Calculated properties

Task: estimate the PET-MAD-S 1.6 (machine-learned potential) result for the (11-20) surface plane of trigonal HfTi3C2As2 (space group P3m1) (6.4 Å slab).
Answer: γ_surf 2.4 J m-2

Q: What does DFT-HSE06 give for orthorhombic Cr2Co2NiPt3 (space group Fmmm) (remark: doubtful: the cell isn't fully relaxed)?
A: The total magnetic moment per atom is 1.6 μB per atom.

Task: estimate the TASK result for the (11-20) surface of Li2Ba2SbBi (space group P-6m2) (4.9 Å film).
Answer: IP 2.4 eV

Q: What does DFT-r2SCAN give for substitutional germanium on the aluminum site (next to 6 Al, 4 Pt and 4 Rh) in tetragonal RhPtNiAl3 (space group P4mm) (on 1 of 12 sublattice sites)?
A: The unit-cell edge length a is 2.924 angstrom, the unit cell dimension c is 9.266 angstrom, the average distance from the impurity site to the 14 nearest atoms is 2.796 angstrom and the volumetric strain based on volume per atom is 0.498 %.

Q: What does HSE12 give for the (100) surface of PtSnS (space group Pca21) (12.2 Å film)?
A: The IP is 5.1 eV.

Q: What does r²SCAN+D3(BJ) give for a sheet of HfTa2SnSe8 (space group P2/m) (1 layer)?
A: The E_vac − EF is 5.3 eV.

Q: What does DFT-PBEsol give for the (10-10) surface plane of trigonal Ti3IrCo2 (space group P-3m1) (3.7 Å slab)?
A: The E_vac − EF is 3.9 eV.

Task: estimate the DFT-r2SCAN result for substitutional selenium on the zinc site in zinc aluminate spinel (on 1 of 4 sublattice sites).
Answer: substitution energy 6.3 eV

Task: estimate the DFT (LDA) result for a neutral Nb vacancy (16-fold site) in Be3Nb (space group R-3m) (48-atom cell).
Answer: DOS near EF (about ±0.4 eV) 0.370 states/eV per atom

Task: estimate the DFT-PBEsol result for a (10-10)-oriented slab of Ti2NiAl3 (film thickness ~9 Å, plane indexed on the ordered lattice).
Answer: total magnetic moment per atom 0.2 μB per atom

Q: What does DFT-r2SCAN give for substitutional magnesium on the vanadium site in rhombohedral LiVSe2 (space group R3m) (on 1 of 7 sublattice sites)?
A: The unit-cell edge length a is 3.597 angstrom, the unit cell dimension c is 20.00 angstrom, the average distance from the impurity site to the 6 nearest atoms is 2.716 angstrom and the volumetric strain based on volume per atom is 10.15 %.

Task: estimate the DFT-r2SCAN result for a neutral platinum-on-yttrium antisite defect in tetragonal Y2Pt3AlSi4 (space group P-4m2) (30-site supercell, all Δμ = 0 relative to the elemental phases).
Answer: formation energy 3.4 eV